Simulation summary

orthorhombic NbW (Cmmm, #65), pressurized to 12 GPa by PBE (remark: without LO-TO splitting) -> top optical phonon 250 cm-1
trigonal CoOSZn (P3m1, #156) by LDA+U -> largest spin moment on one atom 2.551 μB
pyrochlore Lu₂O₇Sn₂ by PBE0 -> computed band gap 5.09 eV
rhombohedral LuO₆Y₃ (R3, #146) by MS2 -> computed smallest direct gap 4.644 eV
TaZrTi2O8 (Cmm2) by PBEsol -> net moment 0.08 μB/atom
trigonal Mg₄SSe₂Te (P3m1, #156) by PBE (remark: doubtful: it includes the strain energy of another functional's geometry) -> energy of formation -1.18 eV/atom
GaAl2Sb3 (P3m1) by PBEsol+D3(BJ) -> volume 28.1 Å³/atom
MgPb (P4/mmm), +1.2% biaxial strain in the (001) plane by SevenNet-0 (machine-learned potential) (remark: doubtful: it relaxed to a cell whose proportions differ from the given one's by over 8%) -> energy relative to the unstrained cell 0.457 meV/atom, mean in-plane stress, positive in tension 0.208 GPa